Calculated properties

According to DFT-r2SCAN, (111) cleavage of ZnTe (zinc telluride) (F-43m) (cut between atomic planes 2.65 Å apart, with Zn outermost on one side and Te on the other) (remark: may depend on the slab's thickness) has an ideal work of separation (rigid, fully separated) of 1.966 J/m2.
According to DFT-r2SCAN, (111) cleavage through a layer of substitutional Sb on Rh sites in Rh (elemental rhodium) (Fm-3m) (4.0 Sb per nm² or 1 per 4 primitive cells of the plane, neutral cell, cut between atomic planes 2.19 Å apart) has a rigid decohesion energy at an opening of 0.25 Å of 0.367 J/m2, a rigid decohesion energy at an opening of 0.45 Å of 0.906 J/m2, a rigid decohesion energy at an opening of 0.65 Å of 1.455 J/m2, a rigid decohesion energy at an opening of 0.9 Å of 2.051 J/m2, a rigid decohesion energy at an opening of 1.4 Å of 2.869 J/m2 and a rigid decohesion energy at an opening of 2.2 Å of 3.443 J/m2.
According to DFT-r2SCAN, cleavage on the (211) plane of FeAl (Pm-3m) (cut between atomic planes 1.16 Å apart, with Fe and Al outermost on both sides) (remark: a lower, probably false magnetic state was set aside) has a rigid decohesion energy at an opening of 0.15 Å of 0.164 J/m2, a rigid decohesion energy at an opening of 0.3 Å of 0.560 J/m2, a rigid decohesion energy at an opening of 0.45 Å of 1.080 J/m2, a rigid decohesion energy at an opening of 0.6 Å of 1.649 J/m2, a rigid decohesion energy at an opening of 0.8 Å of 2.407 J/m2 and a rigid decohesion energy at an opening of 1.05 Å of 3.269 J/m2.
At the DFT-PBEsol level, cleavage along a (0001) plane decorated with B interstitials in Co (cobalt metal) (P6_3/mmc) (4.78 B per nm² or 1 per 4 primitive cells of the plane, neutral cell, cut between atomic planes 1.98 Å apart) shows a rigid decohesion energy at an opening of 0.25 Å of 0.404 J/m2, a rigid decohesion energy at an opening of 0.45 Å of 1.064 J/m2, a rigid decohesion energy at an opening of 0.58 Å of 1.554 J/m2, a rigid decohesion energy at an opening of 0.65 Å of 1.820 J/m2, a rigid decohesion energy at an opening of 0.9 Å of 2.722 J/m2 and a rigid decohesion energy at an opening of 1.4 Å of 4.060 J/m2.
According to DFT-r2SCAN, (110) cleavage of CaO (burnt lime) (Fm-3m) (cut between atomic planes 1.69 Å apart, with Ca and O outermost on both sides) has a rigid decohesion energy at an opening of 1.4 Å of 2.464 J/m2, a rigid decohesion energy at an opening of 1.9 Å of 3.030 J/m2, a rigid decohesion energy at an opening of 2.6 Å of 3.447 J/m2, a rigid decohesion energy at an opening of 3.6 Å of 3.667 J/m2 and an ideal work of separation (rigid, fully separated) of 3.749 J/m2.
At the r2SCAN+rVV10 level, cleavage on the (11-20) plane of C (P63/mmc) (graphitic structure, cut between atomic planes 1.23 Å apart) shows a rigid decohesion energy at an opening of 0.15 Å of 0.622 J/m2, a rigid decohesion energy at an opening of 0.3 Å of 2.016 J/m2, a rigid decohesion energy at an opening of 0.45 Å of 3.716 J/m2, a rigid decohesion energy at an opening of 0.5 Å of 4.303 J/m2, a rigid decohesion energy at an opening of 0.6 Å of 5.472 J/m2 and a rigid decohesion energy at an opening of 0.8 Å of 7.680 J/m2.
According to DFT-r2SCAN, cleavage on the (0001) plane of TiSi2 (P6222) (C40 structure, cut between atomic planes 2.19 Å apart, with Ti and Si outermost on both sides) has a rigid decohesion energy at an opening of 1.05 Å of 2.589 J/m2, a rigid decohesion energy at an opening of 1.4 Å of 3.112 J/m2, a rigid decohesion energy at an opening of 1.9 Å of 3.509 J/m2, a rigid decohesion energy at an opening of 2.6 Å of 3.696 J/m2, a rigid decohesion energy at an opening of 3.6 Å of 3.782 J/m2 and an ideal work of separation (rigid, fully separated) of 3.809 J/m2.
According to DFT-r2SCAN, (110) cleavage of AlP (aluminum monophosphide) (F-43m) (cut between atomic planes 1.94 Å apart, with Al and P outermost on both sides) has a rigid decohesion energy at an opening of 1.05 Å of 1.722 J/m2, a rigid decohesion energy at an opening of 1.4 Å of 2.246 J/m2, a rigid decohesion energy at an opening of 1.9 Å of 2.719 J/m2, a rigid decohesion energy at an opening of 2.6 Å of 3.014 J/m2, a rigid decohesion energy at an opening of 3.6 Å of 3.134 J/m2 and an ideal work of separation (rigid, fully separated) of 3.172 J/m2.
According to DFT-r2SCAN, (110) cleavage of CuBe (Pm-3m) (cut between atomic planes 1.89 Å apart, with Cu and Be outermost on both sides) has a rigid decohesion energy at an opening of 1.4 Å of 3.048 J/m2, a rigid decohesion energy at an opening of 1.9 Å of 3.558 J/m2, a rigid decohesion energy at an opening of 2.6 Å of 3.783 J/m2, a rigid decohesion energy at an opening of 3.6 Å of 3.880 J/m2 and an ideal work of separation (rigid, fully separated) of 3.911 J/m2.
According to DFT-r2SCAN, cleavage through a sheet of V on Mo sites in the (001) plane of MoSi2 (I4/mmm) (C11b structure, 2.44 V per nm² or 1 per 4 primitive cells of the plane, neutral cell, cut between atomic planes 1.33 Å apart, with Si outermost on both sides) has a rigid decohesion energy at an opening of 2.2 Å of 4.620 J/m2 and an ideal work of separation (rigid, fully separated) of 4.980 J/m2.
At the DFT-r2SCAN level, cleavage on the (110) plane of SnO2 (P42/mnm) (rutile-type structure, cut between atomic planes 0.75 Å apart, with O outermost on both sides) shows a rigid decohesion energy at an opening of 1.4 Å of 2.723 J/m2, a rigid decohesion energy at an opening of 1.9 Å of 3.087 J/m2, a rigid decohesion energy at an opening of 2.6 Å of 3.307 J/m2, a rigid decohesion energy at an opening of 3.6 Å of 3.412 J/m2 and an ideal work of separation (rigid, fully separated) of 3.465 J/m2.
At the DFT-r2SCAN level, (10-10) cleavage of Sc (scandium) (P6_3/mmc) (cut between atomic planes 1.92 Å apart) (remark: a lower, probably false magnetic state was set aside) shows a rigid decohesion energy at an opening of 0.15 Å of 0.037 J/m2, a rigid decohesion energy at an opening of 0.3 Å of 0.131 J/m2, a rigid decohesion energy at an opening of 0.45 Å of 0.260 J/m2, a rigid decohesion energy at an opening of 0.6 Å of 0.413 J/m2, a rigid decohesion energy at an opening of 0.8 Å of 0.641 J/m2 and a rigid decohesion energy at an opening of 0.98 Å of 0.857 J/m2.